[r2SCAN] interstitial N at the metastable form of the coincidence interface of C54 TiSi2(001) with N-terminated TiN(111), one solute atom per 1.38 nm², matched at 7:19 surface cells, rotated by 4.2°, TiN strained by -3.1% and -3.6%, with a the shortest axis and c the longest (remark: not checked against measurements; an idealized interface, with no sites tried inside the TiN; the clean interface may be only metastable; the fracture surfaces are metastable; the host has moments that may be an artifact; the conductor would break within itself first): interstitial-solute segregation energy to the TiN fracture surface from bulk TiSi₂ (negative for favorable segregation) = -0.40 eV
[r2SCAN] interstitial N at the coincidence interface of C54 TiSi2(001) with Si-terminated 3C-SiC(111), one solute atom per 0.59 nm², matched at 3:7 surface cells, rotated by 10.7°, SiC strained by 1.6% and 1%, with a the shortest axis and c the longest (remark: not checked against measurements; an idealized interface, with no sites tried inside the SiC; includes a transfer of charge that parted faces wouldn't have): interstitial-solute segregation energy to the SiC fracture surface from bulk TiSi₂ (negative for favorable segregation) = -1.62 eV
[r²SCAN+rVV10] interstitial O at the coincidence interface of C54 TiSi2(001) with two sheets of graphene, one solute atom per 0.59 nm², matched at 1:4 surface cells, rotated by 0.1°, graphene strained by -2.8% and -3.4%, with a the shortest axis and c the longest (remark: not checked against measurements; an idealized interface, with no sites tried inside the graphene): ΔEFS of an interstitial solute, bulk TiSi₂ site to TiSi₂ fracture surface (negative if bound) = -2.98 eV